Calculated properties

ScSi2 (Cmcm, #63) by r2SCAN meta-GGA → R(450 nm) 47 %, R(550 nm) 52 %, R(633 nm) 55 %, R(650 nm) 56 %
CuPdNiLa2 (P2_1/m, #11) by r2SCAN meta-GGA → density of states at the Fermi level 0.68 per eV per atom
Pt6CrV (P4/mmm, #123) by r2SCAN meta-GGA → elastic shear modulus 108 GPa, tensile modulus 283 GPa, Poisson ratio (ν) 0.31, crystallographic density Dx 17.9 g/cm3, bulk modulus B 247 GPa, universal anisotropy 0.22
Hf5Ge4 (P6_3/mcm, #193) by r2SCAN meta-GGA → colour parameter L* 77, a* (CIELAB colour) -1, CIELAB b* 5, CIELAB chroma 5